Simulation summary

Crystal & Symmetry & System & Method & Electron work function [eV] \\
\hline
Cu2ZnSnSe2S2 & Fmm2 & (010) surface, ending in Se over 2 Cu & r²SCAN & 5.58 \\
CaAg₂IrF₈(001) surface & P2/m & terminated by 3 F over CaIr & r²SCAN & 6.53 \\
Tm₄Ni₂InGe₄(100) surface & C2/m & terminated by half a plane of In over Ge & r²SCAN & 4.24 \\
Fe5Ge & P-3m1 & (10-10) surface, ending in 2 Fe over FeGe & r²SCAN & 4.08 \\
HgInAsSe(101̄1) surface & R3m & terminated by Se over In & r2SCAN+rVV10 & 5.25 \\
Y₆Mg₅Bi(001) surface & Immm & terminated by Y₂Mg over Mg & r²SCAN & 3.63 \\
CaMg4Au & Pmma & (100) surface, ending in CaMgAu over Mg & r²SCAN & 3.39 \\
Mn₂CoAl₃(001) surface & P4/mmm & terminated by Mn over Al and Mn & r²SCAN & 3.73 \\
GaCrSnO₆(110) surface & P4₂nm & terminated by O over 2 O & r²SCAN & 6.63 \\
RhAuIn₄(001) surface & P4/mmm & terminated by half a plane of Au over 2 In & r²SCAN & 4.28 \\
La5Ge2C2 & Pbam & (110) surface, ending in La over Ge & r²SCAN & 2.40 \\
3R-La₂Ni₇(011̄2) surface & - & terminated by LaNi₂ over 2 Ni & r²SCAN & 3.25 \\